DFT results

Within r2SCAN meta-GGA, an O atom (bonded to 3 In; 3.89 Å from the defect) at an O vacancy holding two H (charge +2; as one H on metal and a hydroxyl; the missing O was bonded to 1 In, 1 Ga and 2 Zn; nearest metals Ga at 1.9 Å, Zn at 2.1 Å, Zn at 2.5 Å, In at 2.6 Å and Ga at 3.5 Å) in a-InGaZnO<sub>4</sub> model prepared by cooling at 3 K/ps (remark: not checked against measurements; a learned potential made the glass; includes a lasting rearrangement of the glass; without the cell's charged background, about 0.2 eV higher per unit of positive charge; with the core hole its sign may differ) is found to have an initial-state ΔBE(O 1s) vs. the O mean in the defect-free film of -0.55 eV and an initial-state contribution to the O 1s binding energy shift, referenced to the same atom with no defect present of 0.02 eV.